H6PNO4 (space group I-42d), Si-on-P substitution, sublattice concentration 1/4 by mBEEF (remark: doubtful: the cell's symmetry or starting geometry may have kept it from a lower structure) -> largest spin moment on one atom 0.217 μB
BiInMn2O6 (space group R3) by r2SCAN meta-GGA -> largest spin moment on one atom 4.012 μB
Fe2CoNi3(100) surface (space group Cmmm), thickness t = 5.2 Å by HSE06 hybrid DFT -> largest spin moment on one atom 3.429 μB
Mn4SnO8 (space group C2/m) by DFT (PBEsol) (remark: not the ground state) -> largest spin moment on one atom 3.397 μB
beta-Y2Si2O7 (space group C2/m), Hf substituting for Y, 1 in 6 by r2SCAN meta-GGA (remark: doubtful: differences from other cells or methods may come from unequal k-meshes, smearings or other settings) -> largest spin moment on one atom 0.332 μB
ordered Mg2Si0.25Ge0.75 (space group Pm-3m), neutral missing Ge atom, simulation box of 24 atoms by DFT-LDA -> largest spin moment on one atom 0.000 μB
CdMn2Br6 (space group C2/m) by DFT-LDA -> largest spin moment on one atom 4.327 μB
Mg3MnO4 (space group I4/mmm), (100) surface, 4.3 Å film by PBEsol+SOC (remark: not the ground state) -> largest spin moment on one atom 4.383 μB, largest orbital moment on one atom, in size 0.001 μB